Computed values

With r2SCAN+rVV10, we obtain for Ba4AgBi8 [Pmm2] a mean Bader charge (Ba) of 1.23 e, a mean Bader charge (Ag) of -0.30 e and a mean Bader charge (Bi) of -0.58 e.
With r2SCAN, we obtain for Zr2PtN [Cmcm] a mean Bader charge (Zr) of 1.71 e, a mean Bader charge (Pt) of -1.46 e and a mean Bader charge (N) of -1.96 e.
Calculations on Sr2CuSn3 [Fmmm] with r2SCAN yield a mean Bader charge (Sr) of 1.41 e, a mean Bader charge (Cu) of -0.44 e and a mean Bader charge (Sn) of -0.79 e.
With r2SCAN, we obtain for Li2(OH)Cl [Pnma] a mean Bader charge (Li) of 0.90 e, a mean Bader charge (O) of -1.47 e, a mean Bader charge (H) of 0.57 e and a mean Bader charge (Cl) of -0.89 e.
Calculations on Tl4Sc3NpTe8 [R-3m] with r2SCAN+rVV10 yield a mean Bader charge (Tl) of 0.49 e, a mean Bader charge (Sc) of 1.69 e, a mean Bader charge (Np) of 1.62 e and a mean Bader charge (Te) of -1.08 e.
Calculations on Sr2Ag4Zn3Al [P-4m2] with r2SCAN yield a mean Bader charge (Sr) of 1.41 e, a mean Bader charge (Ag) of -0.87 e, a mean Bader charge (Zn) of -0.05 e and a mean Bader charge (Al) of 0.83 e.
With r2SCAN, we obtain for Ba3CeAl2O8 [P-3m1] a mean Bader charge (Ba) of 1.58 e, a mean Bader charge (Ce) of 2.35 e, a mean Bader charge (Al) of 2.54 e and a mean Bader charge (O) of -1.52 e.
Calculations on K3(B12H12)Br [R-3m] with r2SCAN yield a mean Bader charge (K) of 0.89 e, a mean Bader charge (B) of 0.50 e, a mean Bader charge (H) of -0.65 e and a mean Bader charge (Br) of -0.83 e.
With r2SCAN, we obtain for Sc4Nb2Al3C3 [C2/c] a mean Bader charge (Sc) of 1.58 e, a mean Bader charge (Nb) of 1.19 e, a mean Bader charge (Al) of -0.87 e and a mean Bader charge (C) of -2.03 e.
With r2SCAN, we obtain for Rh3Si7 [Im-3m] a mean Bader charge (Rh) of -1.43 e and a mean Bader charge (Si) of 0.61 e.
Calculations on C13H16FNO [P2_1] with r2SCAN+rVV10 yield a mean Bader charge (C) of 0.19 e, a mean Bader charge (H) of 0.05 e, a mean Bader charge (O) of -1.25 e, a mean Bader charge (N) of -1.30 e and a mean Bader charge (F) of -0.69 e.
With r2SCAN, we obtain for PrErS3 [P21/m] a mean Bader charge (Pr) of 1.98 e, a mean Bader charge (Er) of 1.97 e and a mean Bader charge (S) of -1.32 e.
Calculations on Y2Ru3Sn5 [Ibam] with r2SCAN yield a mean Bader charge (Y) of 1.70 e, a mean Bader charge (Ru) of -0.99 e and a mean Bader charge (Sn) of -0.08 e.
With r2SCAN, we obtain for LaNi3Ga2 [P6/mmm] a mean Bader charge (La) of 1.41 e, a mean Bader charge (Ni) of -0.46 e and a mean Bader charge (Ga) of -0.01 e.
With r2SCAN+rVV10, we obtain for AuRhTe4 [P2/m] a mean Bader charge (Au) of -0.27 e, a mean Bader charge (Rh) of -0.16 e and a mean Bader charge (Te) of 0.11 e.
With r2SCAN, we obtain for Zr3Cu4Ga2 [C2/m] a mean Bader charge (Zr) of 1.52 e, a mean Bader charge (Cu) of -0.77 e and a mean Bader charge (Ga) of -0.74 e.
Calculations on Ba3Ni4In4 [I-43m] with r2SCAN yield a mean Bader charge (Ba) of 1.10 e, a mean Bader charge (Ni) of -0.47 e and a mean Bader charge (In) of -0.36 e.
With r2SCAN, we obtain for LaRhSi3 [I4mm] a mean Bader charge (La) of 1.54 e, a mean Bader charge (Rh) of -1.43 e and a mean Bader charge (Si) of -0.04 e.
Calculations on NiPdAs6 [C2/m] with r2SCAN yield a mean Bader charge (Ni) of 0.14 e, a mean Bader charge (Pd) of -0.12 e and a mean Bader charge (As) of 0.00 e.
Calculations on C14H12O6S3 [C2/c] with r2SCAN+rVV10 yield a mean Bader charge (C) of 0.22 e, a mean Bader charge (H) of 0.06 e, a mean Bader charge (O) of -1.24 e and a mean Bader charge (S) of 1.21 e.
Calculations on Nd3NS3 [Pnma] with r2SCAN yield a mean Bader charge (Nd) of 1.94 e, a mean Bader charge (N) of -1.72 e and a mean Bader charge (S) of -1.37 e.
Calculations on Ba3Mg3Ag2 [Pnma] with r2SCAN yield a mean Bader charge (Ba) of 1.00 e, a mean Bader charge (Mg) of 0.40 e and a mean Bader charge (Ag) of -2.10 e.
With r2SCAN, we obtain for MnNi14Sb [P4/mmm] a mean Bader charge (Mn) of 0.70 e, a mean Bader charge (Ni) of -0.07 e and a mean Bader charge (Sb) of 0.34 e.
Calculations on ZrPdAl [P6_3/mmc] with r2SCAN yield a mean Bader charge (Zr) of 1.22 e, a mean Bader charge (Pd) of -2.05 e and a mean Bader charge (Al) of 0.83 e.